* BaGeTe₃ (space group P1̄): PET-OMAD-S (machine-learned potential) formation enthalpy -0.67 eV atom⁻¹
* AgPdSc (space group I4mm): HSE06 near-Fermi-level density of states (DOS, window half-width ≈ 0.2 eV) 0.501 states/eV per atom, Fermi velocity averaged over the Fermi surface 5.152 10⁵ m/s
* Ba4Mg5Y (space group P4/mmm), (110) surface, 5.8 Å film: optB88-vdW near-Fermi-level density of states (DOS, window half-width ≈ 0.2 eV) 1.046 states/eV per atom
* Y6CSe5 (space group C2/m), (010) surface, 5.9 Å film: r2SCAN E_surf 0.89 J/m2
* La2RhSn4 (space group Amm2), (010) surface, 6.9 Å film: optB88-vdW (remark: doubtful: it includes the strain energy of another functional's geometry) E_surf 1.04 J/m2
* Fe2MnGeN (space group I4/mcm): PBEsol (remark: not the ground state; doubtful) net spin moment 0.22 Bohr magnetons per atom
* MoZnO₄ (space group C2/c), 2D sheet, layer count 2: r2SCAN+rVV10 ionization potential 8.00 eV
* HgZnS2 (space group Pna21), (010) surface, 11.9 Å film: HSE06 ionization potential 6.48 eV